crystal  symmetry  theory  result  measured
BaFe₂TiO₆  C2/c, no. 15  r2SCAN+U  crystallographic density Dx 4.84 g/cm^3; E_hull (compound itself excluded from the hull) 52 meV atom⁻¹  -
Ge3MoSe6  P1  r2SCAN+rVV10  heat of formation -0.4 eV atom⁻¹  -
AgGaS₂  Fd3̄m, no. 227  r²SCAN  heat of formation -0.4 eV atom⁻¹  AgGaS2 (I-42d): formation enthalpy = -302.8 kJ/mol (298 K, EMF)
Sr₂ZnSiS₅  Pbca, no. 61  r²SCAN  V/N 24 Å3/atom  -
NaCuTe  Pnma  r2SCAN+rVV10  calculated VBM–CBM gap 0.9 eV  -
Li₂CuF₆  P4₂/mnm, no. 136  r²SCAN  net spin moment 0.0 μB/atom  -
CoInTeO₅  P2₁, no. 4  r2SCAN+U+rVV10  calculated VBM–CBM gap 2.4 eV  -
Pt₄Ge₅  P2₁/m, no. 11  r²SCAN  heat of formation -0.4 eV atom⁻¹  -